DFT results

Ta2Nb7 (C2/m); r²SCAN; d<sub>min</sub>(Nb–first shell) 2.826 Å; longest Nb–neighbour distance in the first coordination sphere 3.343 Å
MoNbSi<sub>4</sub> (C2/m, #12); r²SCAN; d<sub>min</sub>(Nb–first shell) 2.669 Å; longest Nb–neighbour distance in the first coordination sphere 2.673 Å
Nb<sub>10</sub>PbSn (C2/m, #12); r²SCAN; d<sub>min</sub>(Nb–first shell) 2.828 Å; longest Nb–neighbour distance in the first coordination sphere 3.526 Å
fergusonite LaNbO<sub>4</sub>; r²SCAN; d<sub>min</sub>(Nb–first shell) 1.852 Å; longest Nb–neighbour distance in the first coordination sphere 1.905 Å